V_O near the orthorhombic HfO$_{2}$(100)/amorphous Al$_{2}$O$_{3}$ interface, 1.3 Å deep in the a-Al$_{2}$O$_{3}$ layer measured from interface 1, bonded to 3 Al
functional: HSE06
remark: one site in one model; a metastable level; this method missed its lab check
(+1/0) charge transition level above the VBM of orthorhombic HfO$_{2}$: 3.32 eV
(+1/0) transition level below the conduction band minimum of orthorhombic HfO$_{2}$: 2.71 eV
+1/0 trap level above the valence band edge of amorphous Al$_{2}$O$_{3}$: 2.95 eV
(+1/0) charge transition level below the CBM of amorphous Al$_{2}$O$_{3}$: 2.49 eV

V_O near the orthorhombic HfO$_{2}$(100)/amorphous SiO$_{2}$ interface, depth 4.5 Å in o-HfO$_{2}$ (from interface 1), 3-fold Hf-coordinated site
functional: TASK
remark: one site in one model; a nearby site is lower; a lower state of another sort isn't counted; the same calculation in HSE06 missed its lab check
(+2/+1) charge transition level above the VBM of orthorhombic HfO$_{2}$: 3.29 eV